OsAl [No. 221], vacancy-mediated migration of Ru, Al-site species + V_Al pair, chemical-potential range cut off by elemental precipitation or spontaneous vacancies, stability against other compounds not imposed by RPBE on r2SCAN geometries (remark: the same calculation in r2SCAN missed its lab check; an upper bound; diffusion in real samples may be far faster) → Ea for diffusion, equilibrium cv, Os-rich 5.48 eV, Ea for diffusion, equilibrium cv, Al-rich 6.20 eV